Computed values

DFT-r2SCAN run on 4H-SiC, interstitial nitrogen atom (Nᵢ), 4H polytype, charge +1, C1 but nearly Cs symmetry, atom: the defect's N, with 1 C and 2 Si as neighbours finished: largest wavenumber from the one-atom partial Hessian (rest of the lattice frozen) = 1055 cm-1, middle principal Einstein frequency of the atom with the rest of the lattice held fixed = 767 cm-1, lowest principal Einstein frequency of the atom with the rest of the lattice held fixed = 303 cm-1